First-principles data

With r2SCAN meta-GGA, we obtain for Cu5Pd6Zn [Cmmm] an elastic stiffness constant C44 of 103 GPa, an elastic stiffness constant C55 of 103 GPa and an elastic stiffness constant C66 of 21.7 GPa.

With r2SCAN meta-GGA, we obtain for Nb3O6Zr [R-3] an elastic stiffness constant C15 of -15.8 GPa.

Calculations on CaMg2Ag4Al [R-3m] with r2SCAN meta-GGA yield an elastic stiffness constant C11 of 118 GPa, an elastic stiffness constant C12 of 42.8 GPa, an elastic stiffness constant C13 of 36.9 GPa, an elastic stiffness constant C33 of 47.4 GPa, an elastic stiffness constant C44 of 21.0 GPa and an elastic stiffness constant C14 of -14.2 GPa.

Calculations on Br3Pt [R-3] with r²SCAN+rVV10 yield an elastic stiffness constant C11 of 38.7 GPa, an elastic stiffness constant C12 of 12.6 GPa, an elastic stiffness constant C13 of 16.4 GPa, an elastic stiffness constant C33 of 49.3 GPa, an elastic stiffness constant C44 of 16.2 GPa and an elastic stiffness constant C14 of -0.1 GPa.

Calculations on AuNb6Ta5 [Immm] with r2SCAN meta-GGA yield an elastic stiffness constant C11 of 243 GPa, an elastic stiffness constant C12 of 155 GPa, an elastic stiffness constant C13 of 156 GPa, an elastic stiffness constant C22 of 259 GPa, an elastic stiffness constant C23 of 159 GPa and an elastic stiffness constant C33 of 268 GPa.

With r2SCAN meta-GGA, we obtain for Y6NiS5 [C2/m] an elastic stiffness constant C44 of 63.2 GPa, an elastic stiffness constant C55 of 65.7 GPa, an elastic stiffness constant C66 of 53.7 GPa, an elastic stiffness constant C15 of -16.3 GPa, an elastic stiffness constant C25 of 17.8 GPa and an elastic stiffness constant C35 of 0.2 GPa.

Calculations on BaZn2GaSn [I4mm] with r2SCAN meta-GGA yield an elastic stiffness constant C11 of 89.2 GPa, an elastic stiffness constant C12 of 27.3 GPa, an elastic stiffness constant C13 of 36.2 GPa, an elastic stiffness constant C33 of 79.1 GPa, an elastic stiffness constant C44 of 30.1 GPa and an elastic stiffness constant C66 of 30.3 GPa.

Calculations on CaGe2MgRh [I-4m2] with r2SCAN meta-GGA yield an elastic stiffness constant C11 of 116 GPa, an elastic stiffness constant C12 of 58.5 GPa, an elastic stiffness constant C13 of 65.9 GPa, an elastic stiffness constant C33 of 158 GPa, an elastic stiffness constant C44 of 48.9 GPa and an elastic stiffness constant C66 of 39.3 GPa.

Calculations on CoPdRh [Cmcm] with r2SCAN meta-GGA yield an elastic stiffness constant C44 of 99.3 GPa, an elastic stiffness constant C55 of 103 GPa and an elastic stiffness constant C66 of 55.9 GPa.

Calculations on CaPdTeO6 [P-31c] with r2SCAN meta-GGA yield an elastic stiffness constant C11 of 251 GPa, an elastic stiffness constant C12 of 113 GPa, an elastic stiffness constant C13 of 65.6 GPa, an elastic stiffness constant C33 of 119 GPa, an elastic stiffness constant C44 of 49.3 GPa and an elastic stiffness constant C15 of 9.8 GPa.

With r2SCAN meta-GGA, we obtain for BaAgAl [C2/m] an elastic stiffness constant C11 of 61.1 GPa, an elastic stiffness constant C12 of 21.6 GPa, an elastic stiffness constant C13 of 21.2 GPa, an elastic stiffness constant C22 of 88.6 GPa, an elastic stiffness constant C23 of 17.2 GPa and an elastic stiffness constant C33 of 67.2 GPa.

With r2SCAN meta-GGA, we obtain for BaYSi2 [Cmcm] an elastic stiffness constant C11 of 99.2 GPa, an elastic stiffness constant C12 of 27.0 GPa, an elastic stiffness constant C13 of 33.7 GPa, an elastic stiffness constant C22 of 91.1 GPa, an elastic stiffness constant C23 of 15.8 GPa and an elastic stiffness constant C33 of 124 GPa.